Simulation summary

formula	case	theory	remark	result
RbLuO₂(101̄1) (R3̄m) covered by SrCN₂(011̄2) (R3̄m)	-	r²SCAN+rVV10 with HSE06 band edges	-	valence-band offset (SrCN₂ minus RbLuO₂) 1.11 eV; conduction-band offset (SrCN₂ minus RbLuO₂) 0.35 eV
film of Sc₅Pb₃ on Si(100)	-	r2SCAN meta-GGA	-	interfacial energy σ 0.29 J/m2
Sn(100) on Sr2TiO4(001) (K2NiF4 structure)	-	r²SCAN+rVV10	-	interface spacing 2.91 angstrom
Ba₄Sb₂O(001) (I4/mmm) covered by Cs₂HgO₂(001) (I4/mmm)	-	r²SCAN+rVV10 with HSE06 band edges	-	valence-band offset (Cs₂HgO₂ minus Ba₄Sb₂O) -1.86 eV; conduction-band offset (Cs₂HgO₂ minus Ba₄Sb₂O) 0.60 eV
amorphous SiO₂/largely crystalline HfO₂ with a mixed oxide layer of 50% Ge and 50% V at 3.6×10¹⁴ cations/cm²	-	r2SCAN meta-GGA	a learned potential made the glass; this method failed its lab check	threshold voltage shift -0.140 V; thickness increment Δt 1.690 angstrom; E_form per cation w.r.t. crystalline oxide 0.116 eV
C2/m MgV2O6(10-1) on P21/c La2SiO5(010)	-	r²SCAN+rVV10 with HSE06 band edges	-	valence-band offset (MgV₂O₆ minus La₂SiO₅) -0.59 eV; conduction-band offset (MgV₂O₆ minus La₂SiO₅) -2.85 eV
LaSF(001) (P4/nmm) covered by PbZrO₃(001) (Pbam)	-	r²SCAN+rVV10 with HSE06 band edges	-	valence-band offset (PbZrO₃ minus LaSF) -0.57 eV; conduction-band offset (PbZrO₃ minus LaSF) 0.61 eV
Cr₂AlC(0001) (P6₃/mmc) deposited on LaCu₂(0001) (P6/mmm)	-	r²SCAN+rVV10	-	work of separation per unit area 3.76 J/m2; shortest interatomic distance across the interface 2.37 angstrom; contact potential difference V_CPD 0.42 eV
LaRhO₃(001) (Pnma) covered by CaHBr(001) (P4/nmm)	-	r²SCAN+rVV10 with HSE06 band edges	-	valence-band offset (CaHBr minus LaRhO₃) -1.14 eV; conduction-band offset (CaHBr minus LaRhO₃) 1.86 eV
Zr₃Al₃C₅(0001) (P6₃/mmc)/Si₃N₄(101̄0) (P6₃/m)	-	r²SCAN+rVV10 with HSE06 band edges	this method failed a lab check: a barrier's change between two metals on one substrate	n-type Schottky barrier height 3.28 eV; p-type Schottky barrier height 2.51 eV
MoB(001) (I4₁/amd) deposited on InGaP₂(112) (P4̄m2) [zincblende (110)]	-	r²SCAN+rVV10	-	shortest interatomic distance across the interface 1.94 angstrom; interfacial dipole shift 0.16 eV
F-43m CdTe(110) on P-4m2 InGaSb2(100) [zincblende (110)], fit 3	-	r²SCAN+rVV10 with dielectric-dependent hybrid r²SCAN band edges	this method missed its lab check	valence-band offset (CdTe minus InGaSb₂) -1.01 eV; conduction-band offset (CdTe minus InGaSb₂) 0.55 eV
CuInS₂(110) (I4̄2d) covered by BeTe(110) (F4̄3m)	-	r²SCAN+rVV10	-	valence-band offset (BeTe minus CuInS₂) 0.19 eV
IrSi(011) (Pnma) deposited on Tl(101̄0) (P6₃/mmc)	-	r²SCAN+rVV10	-	work of separation per unit area 1.71 J/m2; shortest interatomic distance across the interface 2.87 angstrom; contact potential difference V_CPD 1.30 eV
ZrNi on O-terminated diamond(001)	-	r2SCAN meta-GGA	-	interfacial energy σ -5.26 J/m2
Hf₃AlN(001) (Cmcm) deposited on CaHI(001) (P4/nmm)	-	r²SCAN+rVV10	this method failed a lab check: work of separation	work of separation per unit area 0.42 J/m2
ZnSnSb₂(100) (I4̄2d) covered by ZnTe(100) (F4̄3m), coincidence cell 3	-	r²SCAN+rVV10 with dielectric-dependent hybrid r²SCAN band edges	not checked against measurements	valence-band offset (ZnTe minus ZnSnSb₂) -0.65 eV; conduction-band offset (ZnTe minus ZnSnSb₂) 1.33 eV
film of VNi₂Ga on InGaP₂(001)	-	r²SCAN with HSE06 band edges	this method failed its lab check	n-type Schottky barrier height 0.54 eV; p-type Schottky barrier height 1.20 eV
VPt on O-terminated diamond(111)	-	r2SCAN meta-GGA	-	interfacial energy σ -4.02 J/m2
Ta3Si on amorphous Al2O3	-	r2SCAN meta-GGA	a learned potential made the glass	vacuum work function of the separated metal slab 3.957 eV; ideal work of separation with unrelaxed surfaces 1.922 J/m2
BiNi/amorphous HfO₂ interface	-	r²SCAN with HSE06 band edges	a learned potential made the glass; doubtful	p-type Schottky barrier height 3.576 eV
PtTe2 on diamond(110)	-	r²SCAN with HSE06 band edges	this method failed its lab check	n-type Schottky barrier height 4.28 eV; p-type Schottky barrier height 1.02 eV
Ti₃SiC₂(0001) contact to 4H-SiC(0001) with interstitial F at the interface	3.05×10¹⁴ per cm²	HSE06 hybrid DFT	the cell has a built-in field; a lone dopant may differ; an idealized interface; the same calculation in r2SCAN failed its lab check on Si and Ge	n-type Schottky barrier Φ_Bn 0.67 eV; φ_B,p 2.46 eV
Bi₄Se₃(0001) (R3̄m) deposited on HfO₂(101) (P4₂/nmc)	-	r²SCAN+rVV10	-	shortest interatomic distance across the interface 3.14 angstrom; interfacial dipole shift -0.12 eV